Computed values

According to HSE06, a (100) film of AgAl (about 9 Å thick ({110} on the underlying cubic axes)) has a calculated band-gap energy of 0.0 eV.

At the HISS level, Y6BiSe5 (space group C2/m) shows a calculated band-gap energy of 0.0 eV.

According to HSE06, HfNb$_2$MoC$_4$ (space group C2/m) has a calculated band-gap energy of 0.0 eV.

At the r2SCAN level, MnNi$_6$In (space group P4/mmm) shows a calculated band-gap energy of 0.0 eV.

At the HSE06 level, the (010) surface of V$_9$Cu (space group Cmmm) (4.0-Å-thick slab) shows a calculated band-gap energy of 0.0 eV.

According to HSE06, MnAgIn$_2$Se$_3$S (space group Cm) has a calculated band-gap energy of 0.0 eV.

According to PBEsol, a (010) film of Au3In2Sn (about 8 Å thick (on the ordered crystal's own axes), with Bi for the outermost In) has a calculated band-gap energy of 0.0 eV.

According to HSE03, the (010) surface of Mg$_2$C$_3$ (magnesium sesquicarbide) (space group C2/m) (14.0-Å-thick slab) has a calculated band-gap energy of 2.3 eV.

At the HSE06 level, the (311) surface of Pt$_3$Al (space group Pm$\bar{3}$m) (4.7-Å-thick slab) shows a calculated band-gap energy of 0.0 eV.

According to HSE06, VFe$_2$Pt$_3$ (space group P4/mmm) has a calculated band-gap energy of 0.0 eV.

According to PBE0, CsTiTe$_2$ (space group C2/c) has a calculated band-gap energy of 2.6 eV.

At the PBEsol level, the (010) surface of Hf$_3$Pt$_2$PdZnIn$_2$ (space group Amm2) (6.4-Å-thick slab) shows a calculated band-gap energy of 0.0 eV.

At the HSE06 level, the (001) surface of cryolite-type sodium hexafluoroscandate (8.1-Å-thick slab) shows a calculated band-gap energy of 8.2 eV.

According to HISS, the (100) surface of HfNbTi$_2$O$_8$ (space group Cmmm) (9.9-Å-thick slab) has a calculated band-gap energy of 0.0 eV.

According to HSE06, the (110) surface of Sc$_2$RuBi (space group P4/mmm) (4.6-Å-thick slab) has a calculated band-gap energy of 0.0 eV.

According to HISS, the (001) surface of AgBS$_2$ (space group P2$_1$) (14.2-Å-thick slab) has a calculated band-gap energy of 2.5 eV.

At the HSE06 level, Ge$_2$Bi$_2$S$_2$Te$_3$ (space group Cm) shows a calculated band-gap energy of 0.8 eV.

At the HSE06 level, normal spinel manganese gallate (remark: not the ground state) shows a calculated band-gap energy of 2.8 eV.

According to HSE06, the (101) surface of Nb5Cr4Al (space group P4/mmm) (12.2 Å film) has a calculated band-gap energy of 0.0 eV.

According to HSE06, YPd$_2$Zn$_4$ (space group P4$_2$/mnm) has a calculated band-gap energy of 0.0 eV.

At the HSE06 level, Cs$_2$BeO$_2$ (space group C2/m) shows a calculated band-gap energy of 3.8 eV.

According to HISS, Zr$_4$In$_2$N (space group I4$_1$/amd) has a calculated band-gap energy of 0.0 eV.

According to HSE06, the (11$\bar{2}$0) surface of RuCo$_2$Ni (space group R3m) (6.3-Å-thick slab) has a calculated band-gap energy of 0.0 eV.

According to HSE06, the (11$\bar{2}$0) surface of KTlO$_2$ (space group R$\bar{3}$m) (6.9-Å-thick slab) has a calculated band-gap energy of 2.8 eV.